{"compound": "4H-SiC", "space_group": "P63mc", "system": "Si on C's site next to interstitial F, on the quasi-cubic site of C, net spin 0 μB at charge +3 and 1 μB at charge +2", "method": "r²SCAN", "remark": "one charge is never the lowest (negative U); the carrier changes its orbital on the way; such barriers missed their lab check, and real ones can be far lower", "classical barrier for hole capture at charge state +2 (configuration-coordinate diagram) [eV]": 0.20}